Calculated properties

Zr$_2$Si$_2$TeS [No. 99] by PET-OMat-S (machine-learned potential) -> V/N 20 Å3/atom